First-principles data

1. Zn vacancy near the interface of amorphous HfO2 on amorphous InGaZn4O7, 2.2 Å into the a-InGaZn4O7 from interface 1: HSE06 (remark: one site in one model; the glass itself may hold the carrier; the defect moves or rebonds away from this site; includes a wider rearrangement of the stack; this method missed its lab check) transition level above valence band of amorphous InGaZn4O7 (+1/-2) 1.49 eV
2. O vacancy with added N near the amorphous Al2O3/amorphous InGaZnO4 interface, 0.7 Å into the a-InGaZnO4 from interface 2: HSE06 (remark: one site in one model; shallow levels aren't counted; the passivant doesn't stay bonded at the defect; includes a wider rearrangement of the stack; a more oxidized form may be more stable; its depth differs with its charge) stable charge with the Fermi level at the VBM of amorphous InGaZnO4 5 e
3. La/W co-substituted Pca2₁ Hf0.5Zr0.5O2 (La on 6.25% of cation sites, W on 3.12% of cation sites), zero external stress, random alloy modelled by one Zr15Hf14La2WO64 SQS: LDA (remark: not checked against measurements) Hill bulk modulus 217 GPa, Hill shear modulus 104 GPa
4. dissociation of adsorbed Al(hfac) into adsorbed Al and adsorbed hfac on Rh(100), hfac: hexafluoroacetylacetonate: harmonic transition-state theory on rev-vdW-DF2 (remark: this method missed its lab check on barriers; a lower path, on which other bonds change too, may exist) log10 of the forward rate constant in s⁻¹ (200 °C) -0.3, log10 of the forward rate constant in s⁻¹ (300 °C) 2.1, log10 of the forward rate constant in s⁻¹ (400 °C) 3.7, log10 of the backward rate constant in s⁻¹ (300 °C, per site at unit coverages) 5.2
5. w-AlN, Be_Al–Sc_Al complex, charge +1, spin 1, about C1 symmetry, nucleus: Al with 4 N at 1.87 to 1.89 Å, 1.89 Å from the atom with the most spin: PBEsol on HSE06 geometries (remark: not a gapped ground state in this method) quadrupole coupling eQVzz/h of ²⁷Al 4.36 MHz, net spin on the atom (in its Voronoi cell) 0.001 electrons
6. OH-terminated α-cristobalite SiO2(101) bearing 4.9 single Si–OH groups per square nanometer, O atom (in C6H18N3O3Zr; bonded to 2 O; accepting an H bond from O) of the adsorbed product of the step O-Zr(NMe2)3* + O3 → O-Zr(NMe2)2(NMeCH2-OOOH)* (earlier: Zr(NMe2)4 binds at O-H and loses NMe2 as HNMe2), areal coverage of 0.61 per square nanometer: r2SCAN+rVV10 (remark: the product may have lower forms) shortest bond length O-O 1.40 Å, longest bond length O-O 1.47 Å, hydrogen-bond length from H to its acceptor (accepted from O) 1.93 Å, height above the adsorbate-free surface's top heavy atom 2.0 Å
7. surface reaction RuCl2(CO)3(ads) → RuCl2(CO)2(ads) + CO(ads) on CH3-covered Ru(0001) (3.9 CH3 per nm²), cell cross-section 1.02 nm^2: rev-vdW-DF2 Ru-C distance in the transition state (breaking bond) 3.15 Å, magnitude of the transition state's imaginary frequency (rigid slab) 117 cm-1, net Bader charge on the adsorbate in the transition state -1.43 e, zero-point correction to the forward barrier -0.01 eV
8. homogeneous gas reaction in which RuCl4 and SiH2I2 swap ligands to yield RuCl3I and SiH2ClI: r2SCAN-D4//ωB97X-D3(BJ) (remark: not checked against measurements; a ground state's spin is unsure; part of the path wasn't followed, so the barrier may be higher) activation enthalpy at 298 K (from separated reactants, singlet path) 52.8 kJ/mol
9. gaseous CH2=C=CH2, name: allene: binary-encounter-Bethe (BEB) theory on G0W0 levels//ωB97X-D3(BJ) (remark: this method missed its lab check) peak total electron-impact ionization cross section 7.50 Å²
10. H2O* + I* -> HI* + OH* step on the Al-terminated NiAl(100) slab: RPBE//rev-vdW-DF2 (remark: a lower minimum lies just before the saddle; no saddle was found on the path) energy of the proposed path's top above the separately adsorbed reactants 0.86 eV
11. ScAl (space group Pm-3m, No. 221), vacancy-mediated migration of Ca, occupying the Sc lattice site, associated with a missing Sc atom: optB86b-vdW on r2SCAN geometries (remark: not checked against measurements; the whole cell distorts, so it may depend on the cell's size; an upper bound; activation energies built on it missed their lab check) migration barrier (in all three dimensions) 1.67 eV, top of the highest hop in which the guest moves (above the lowest guest-vacancy pair) 1.24 eV
12. amorphous InGaZnO_x (In/Ga/Zn molar ratio 3/1/1), O atom (bonded to 2 In and 1 Ga; 3.82 Å from the defect) at an O vacancy with one H 3.6 Å away (charge -1; as H on metal; the missing O was bonded to 2 In and 1 Zn; the metals nearest to the vacant site are In at 1.6 Å, In at 2.1 Å, In at 2.2 Å, Zn at 2.6 Å and Zn at 3.1 Å): r²SCAN (remark: not checked against measurements; a learned potential made the glass; it may ionize in a larger cell; metals trap two of the electrons, and in HSE06 such forms are almost never as stable as charge +1; without the cell's charged background, about 0.2 eV higher per unit of positive charge; with the core hole its sign may differ) initial-state O 1s binding-energy shift (relative to its element's mean in the defect-free film) 0.26 eV, initial-state O 1s binding-energy shift (relative to the same atom without the defect) 0.22 eV